r2SCAN+rVV10 gives a free-standing (010) film of 6 cation layers cut from monoclinic (P21/c) HfO2 (with 1 NH3 taken up on each face per 26 Å² cell) (remark: not checked against measurements) a spacing between cation layers 1 and 2 (counted from the surface, mean of both faces) of 2.589 Å, a spacing between cation layers 2 and 3 (counted from the surface, mean of both faces) of 2.598 Å and a spacing between cation layers 3 and 4 (counted from the surface, mean of both faces) of 2.587 Å.
r2SCAN+rVV10 predicts that a free-standing ZrO₂ slab (parent phase: polar orthorhombic Pca21, orientation: (010), cation layers: 6) (polar axis c, with 3 H2O taken up on each face per 27 Å² cell) (remark: not checked against measurements) has a spacing between cation layers 1 and 2 (counted from the surface, mean of both faces) of 2.316 Å, a spacing between cation layers 2 and 3 (counted from the surface, mean of both faces) of 2.705 Å and a spacing between cation layers 3 and 4 (counted from the surface, mean of both faces) of 2.348 Å.
r2SCAN+rVV10 gives a free-standing Hf₀.₅Zr₀.₅O₂ slab (parent phase: polar orthorhombic Pca21, orientation: (111), cation layers: 5) (polar axis c, Hf and Zr in alternate planes, with 2 × (OH⁻ added on the positive face and H⁺ added on the negative face) per 45 Å² cell) (remark: not checked against measurements; it may have no barrier to the lower form; only metastable) a spacing between cation layers 1 and 2 (counted from the polarization's positive face) of 2.927 Å, a spacing between cation layers 2 and 3 (counted from the polarization's positive face) of 2.874 Å, a spacing between cation layers 3 and 4 (counted from the polarization's positive face) of 2.883 Å and a spacing between cation layers 4 and 5 (counted from the polarization's positive face) of 2.939 Å.
r2SCAN+rVV10 predicts that an unsupported (110) slab of rutile TiO₂ (space group P42/mnm) containing 4 cation layers (in-plane lattice relaxed, with areas as cut, bare) (remark: not checked against measurements) has a spacing between cation layers 1 and 2 (counted from the surface, mean of both faces) of 3.261 Å and a spacing between cation layers 2 and 3 (counted from the surface, mean of both faces) of 3.375 Å.
r2SCAN+rVV10 predicts that a (100) slab in vacuum with 6 cation layers cleaved from bulk α-PbO₂-type GeO₂ (space group Pbcn) (indexed on a 4.3 × 5.3 × 4.8 Å cell, bare) (remark: not checked against measurements) has a spacing between cation layers 1 and 2 (counted from the surface, mean of both faces) of 2.117 Å, a spacing between cation layers 2 and 3 (counted from the surface, mean of both faces) of 2.148 Å and a spacing between cation layers 3 and 4 (counted from the surface, mean of both faces) of 2.158 Å.